Simulation summary

## GaIn3As2PSb (Cm)
DFT-PBEsol results
minimum optical phonon frequency ω_min at the Γ point (imaginary modes negative): 46.50 cm-1

## LaGa2Ge2 (P-3m1)
DFT-PBEsol results
minimum optical phonon frequency ω_min at the Γ point (imaginary modes negative): 73.70 cm-1
basal-plane resistivity due to electron-phonon scattering at room temperature: 28.84 micro-ohm cm
300 K lattice-scattering resistivity along c: 83.26 micro-ohm cm
electron-phonon coupling parameter: 0.551
electronic mean free path at room temperature: 5.559 nm

## thiophosphoryl fluoride (Pmn21), 0.5 GPa
PBEsol+D3 results
minimum optical phonon frequency ω_min at the Γ point (imaginary modes negative): 67.26 cm-1

## Y2CrN (R-3m)
DFT-r2SCAN results
minimum optical phonon frequency ω_min at the Γ point (imaginary modes negative): 73.25 cm-1

## SnGe4C (I-4m2), 2 GPa
DFT-HSE06 results
minimum optical phonon frequency ω_min at the Γ point (imaginary modes negative): 55.89 cm-1

## Zn6S3Se2Te (P3m1), biaxially strained by +1.5% in the (0001) plane, cell otherwise fixed
DFT-HSE06 results
minimum optical phonon frequency ω_min at the Γ point (imaginary modes negative): 33.39 cm-1

## BeCdZn2O4 (R3m)
DFT-r2SCAN results
minimum optical phonon frequency ω_min at the Γ point (imaginary modes negative): 32.85 cm-1

## TaPdS2 (R-3m)
DFT-PBEsol results
minimum optical phonon frequency ω_min at the Γ point (imaginary modes negative): 77.38 cm-1
basal-plane resistivity due to electron-phonon scattering at room temperature: 30.55 micro-ohm cm
300 K lattice-scattering resistivity along c: 95.07 micro-ohm cm
electron-phonon coupling parameter: 0.443
electronic mean free path at room temperature: 5.659 nm

## BaPdZnIn (R3m), constrained to the BaAuZnIn lattice
PET-OMAD-S (machine-learned potential) results
minimum optical phonon frequency ω_min at the Γ point (imaginary modes negative): 53.70 cm-1

## Mn3Pb (P63/mmc)
DFT-HSE06 results
minimum optical phonon frequency ω_min at the Γ point (imaginary modes negative): 66.22 cm-1

## Fe4Co5 (I4/mmm), constrained to the Fe4Pd5 lattice
DFT-r2SCAN results
minimum optical phonon frequency ω_min at the Γ point (imaginary modes negative): -50.09 cm-1

## ZnCd4S2Se3 (R3m)
Stillinger-Weber (force field) results
minimum optical phonon frequency ω_min at the Γ point (imaginary modes negative): 43.83 cm-1

## iron diboride (Pnma), 15 GPa
DFT-PBEsol results
minimum optical phonon frequency ω_min at the Γ point (imaginary modes negative): 272.1 cm-1
average κL at room temperature: 69.69 W/m·K
orientation-averaged phonon thermal conductivity at room temperature for isotopically pure material: 72.86 W/m·K

## BaBi2Al2O7 (R32), (0001) biaxial strain, ε = -0.75%
DFT-HSE06 results
minimum optical phonon frequency ω_min at the Γ point (imaginary modes negative): 36.66 cm-1

## full-Heusler MnRh2Sb (Fm-3m)
optB86b-vdW results
minimum optical phonon frequency ω_min at the Γ point (imaginary modes negative): 79.26 cm-1

## Hf2ZrGa3Al6 (Fmmm), (001) biaxial strain, ε = +0.8%
DFT-r2SCAN results
minimum optical phonon frequency ω_min at the Γ point (imaginary modes negative): 67.82 cm-1

## Ba2Bi3 (Immm), (001) biaxial strain, ε = +1%
DFT-PBEsol results
minimum optical phonon frequency ω_min at the Γ point (imaginary modes negative): 37.38 cm-1

## Sr6SiGeO2 (Imm2), at 2 GPa
DFT-r2SCAN results
minimum optical phonon frequency ω_min at the Γ point (imaginary modes negative): 10.09 cm-1

## yttrium fluoroselenide (P63mc)
SevenNet-0 (machine-learned potential) results
minimum optical phonon frequency ω_min at the Γ point (imaginary modes negative): 26.98 cm-1

## SrBi2O4 (R-3m)
HSE06+D3(BJ) results
minimum optical phonon frequency ω_min at the Γ point (imaginary modes negative): 42.83 cm-1

## ZnGa2SiAs4 (I-42m), (100) biaxial strain, ε = -1%
PET-OMAD-S (machine-learned potential) results
minimum optical phonon frequency ω_min at the Γ point (imaginary modes negative): 71.69 cm-1

## ZrTe2 (R-3m), -2.4% uniaxial strain along [11-20]
r²SCAN+D3(BJ) results
minimum optical phonon frequency ω_min at the Γ point (imaginary modes negative): 101.5 cm-1

## Zr2NiPb (P21/m)
MACE-MPA-0 (machine-learned potential) results
remark: doubtful: it relaxed to a cell whose proportions differ from the given one's by over 8%
minimum optical phonon frequency ω_min at the Γ point (imaginary modes negative): 53.18 cm-1

## Cu2In4SbPS4 (C222)
DFT-r2SCAN results
minimum optical phonon frequency ω_min at the Γ point (imaginary modes negative): 45.89 cm-1

## NH4At (Imm2)
N12 results
minimum optical phonon frequency ω_min at the Γ point (imaginary modes negative): 74.29 cm-1
average ε∞: 3.006
isotropically averaged refractive index n(λ → ∞): 1.734

## HfTaV2Ge2 (P4mm)
DFT-PBEsol results
minimum optical phonon frequency ω_min at the Γ point (imaginary modes negative): 81.42 cm-1
basal-plane resistivity due to electron-phonon scattering at room temperature: 20.68 micro-ohm cm
300 K lattice-scattering resistivity along c: 44.23 micro-ohm cm
electron-phonon coupling parameter: 0.314
electronic mean free path at room temperature: 7.221 nm

## Cs2Na2HgP2 (R-3m)
DFT-HSE06 results
minimum optical phonon frequency ω_min at the Γ point (imaginary modes negative): 32.83 cm-1

## ZnAl2SnAs4 (I-42m)
DFT-r2SCAN results
minimum optical phonon frequency ω_min at the Γ point (imaginary modes negative): 84.76 cm-1

## PdCuSb2 (P-3m1)
SevenNet-l3i5 (machine-learned potential) results
minimum optical phonon frequency ω_min at the Γ point (imaginary modes negative): 79.88 cm-1

## Ga3VO7 (R3m)
DFT-PBEsol results
minimum optical phonon frequency ω_min at the Γ point (imaginary modes negative): 34.41 cm-1
average ε∞: 4.210
isotropically averaged refractive index n(λ → ∞): 2.052
ne − no: 0.002

## Mg2Cd2ZnTe5 (Imm2)
DFT-r2SCAN results
minimum optical phonon frequency ω_min at the Γ point (imaginary modes negative): 30.17 cm-1
average κL at room temperature: 4.855 W/m·K
orientation-averaged phonon thermal conductivity at room temperature for isotopically pure material: 4.968 W/m·K

## YNi2SiP (I4mm)
DFT-HSE06 results
minimum optical phonon frequency ω_min at the Γ point (imaginary modes negative): 153.3 cm-1